Simulation summary

Crystal; Space group; System; Functional; Remark; Result; measured
V4Co4SiGe3; P-43m, #215; at 8 GPa; r²SCAN; without LO-TO splitting; highest-frequency Γ mode without LO–TO splitting 410 cm-1; -
BaSr2S3; P-3m1, #164; -; GGA-PBEsol; -; calculated VBM–CBM gap 2.12 eV; -
TaTi4C5; I4/m, #87; -; PET-OMAD-S (machine-learned potential); without LO-TO splitting; highest-frequency Γ mode without LO–TO splitting 696 cm-1; -
TaZr2; I4/mmm, #139; -; r²SCAN+SOC; -; average volume per atom 22.0 Å^3/atom; -
InAl3PAs3; P3m1; -; GGA-PBEsol; -; ΔEf -0.37 eV per atom; -
zinc-blende GaN; F-43m; -1% biaxial strain in the (110) plane; RS-DDH; -; calculated lowest direct band-gap energy E_dir 3.138 eV; unstrained GaN (cubic, F-43m): band gap = 3.3 eV
RbSnAs; R3m, #160; -; PBEsol+D3(BJ); -; average volume per atom 31.2 Å^3/atom; -
LaCo2GeP; I4mm; -; r²SCAN+rVV10; -; "D(E) averaged from about 0.2 eV below to about 0.2 eV above EF 0.505 states/eV per atom; spin polarisation in the vicinity of the Fermi level -2.87 %; largest single-site spin moment (m_max) 0.903 Bohr magnetons"; -
SrW2Si2C; P4/mmm, #123; -; GGA-PBEsol; -; "D(E) averaged from about 0.2 eV below to about 0.2 eV above EF 0.440 states/eV per atom; GH 112.2 GPa; VRH Young's modulus 274.9 GPa; elastic stiffness constant C11 417.4 GPa; elastic stiffness constant C12 87.37 GPa; elastic stiffness constant C13 73.89 GPa"; -
W2MoSi2C5; P3m1, #156; -; DFT-LDA; -; D(E) averaged from about 0.2 eV below to about 0.2 eV above EF 0.411 states/eV per atom; -
CuScBiCrO6; Cm, #8; -; PBEsol+SOC; -; "D(E) averaged from about 0.4 eV below to about 0.4 eV above EF 0.416 states/eV per atom; largest single-site spin moment (m_max) 1.955 Bohr magnetons; maximum absolute site-resolved orbital moment m_orb 0.030 Bohr magnetons"; -
Co2SbAsS2; P21; -; PET-MAD-S 1.6 (machine-learned potential); -; lowest zone-centre optic mode frequency (negative when imaginary) 122.6 cm-1; -
B19 WIr; -; -0.8% biaxial strain in the (001) plane; r²SCAN+SOC; -; "D(E) averaged from about 0.2 eV below to about 0.2 eV above EF 0.603 states/eV per atom; average Fermi velocity 5.380 10⁵ m/s; strain energy per atom 4.641 meV per atom; mean biaxial stress (tension positive) -6.334 GPa"; -
Pb3TeSe8; R-3m; -; rVV10; -; calculated VBM–CBM gap 0.00 eV; -
RhAl3S6; R-3, #148; -; vdW-DF2; -; ΔEf -1.01 eV per atom; -
AuC2N3; Cmcm; -; GW (G0W0@r²SCAN); -; calculated lowest direct band-gap energy E_dir 3.440 eV; -
Sn3NbGa2N2; P3m1, #156; -; HSE; -; average volume per atom 19.4 Å^3/atom; -
cubic Pt3Al; -; -; optB86b-vdW; -; lowest zone-centre optic mode frequency (negative when imaginary) 97.04 cm-1; -
Ta3Ga; Pm-3n, #223; -; SevenNet-0 (machine-learned potential); without LO-TO splitting; highest-frequency Γ mode without LO–TO splitting 206 cm-1; -
Ni3In; P63/mmc, #194; +1.5% biaxial strain in the (11-20) plane; N12; -; total magnetic moment per atom 0.07 μ_B/atom; -
GeSi5; Imm2, #44; -2.25% uniaxial strain along [010]; GGA-PBEsol; -; average volume per atom 20.2 Å^3/atom; -
Cu2SnTe3; Imm2, #44; at 1.5 GPa; HSE; doubtful; calculated lowest direct band-gap energy E_dir 0.356 eV; -
TiAgCu4; F-43m; -; DFT-LDA; -; ΔEf -0.07 eV per atom; -
Ca2LaLu; P4mm, #99; -; PET-OMat-S (machine-learned potential); -; ΔEf 0.06 eV per atom; -
GaAlInBP4; Pm; -; PET-OMat-S+D3(BJ) (machine-learned potential); -; average volume per atom 18.7 Å^3/atom; -
ordered Hf0.5Zr0.5Mn2; F-43m, #216; +1% uniaxial strain along [110]; GGA-PBEsol; -; average volume per atom 13.8 Å^3/atom; -
KLiMg3O4; Cm, #8; -; HISS; -; lowest zone-centre optic mode frequency (negative when imaginary) 112.4 cm-1; -
MgV2S6; C2/m, #12; +3% biaxial strain in the (001) plane; r²SCAN; doubtful; "relative permittivity εr (electronic contribution, averaged over directions) 8.899; zero-frequency electronic refractive index (directional average) 2.983"; -
Rb2AgIrCl6; P-3m1, #164; -; SCAN; -; hole effective mass mh* harmonically averaged over directions 2.095 m_e; -
ditantalum silicide (Ta2Si); P63/mmc, #194; -; vdW-DF3-opt2; -; D(E) averaged from about 0.2 eV below to about 0.2 eV above EF 0.734 states/eV per atom; -
Ti2TaNbCu8; C2/m, #12; -1% biaxial strain in the (010) plane; r²SCAN; without LO-TO splitting; highest-frequency Γ mode without LO–TO splitting 307 cm-1; -
L21 MnPd2In; -; -1.5% biaxial strain in the (001) plane; GGA-PBEsol; -; total magnetic moment per atom 1.04 μ_B/atom; -